Computed values

ωB97X-D3(BJ) gives the association complex formed by GaH(C2H5)2 and BH3 in the gas phase before they exchange ligands to yield GaH2(C2H5) and BH2CH2CH3 (singlet) a Ga-C internuclear distance for the bond broken in going from reactants to products of 1.96 Å, a MBO(Ga–C) for the bond broken during the reaction of 1.04, a B-H internuclear distance for the bond broken in going from reactants to products of 1.28 Å, a MBO(B–H) for the bond broken during the reaction of 0.54, a Ga–H distance (bond formed in the reaction) of 1.80 Å and a Mayer bond order of the Ga–H bond formed in the reaction of 0.40.